Formula	Symmetry	System	Method	Binding energy below the valence band edge [eV]
Mg5ZnO6	C2/m	O 1s photoelectron line	hybrid DFT (HSE06)	526.93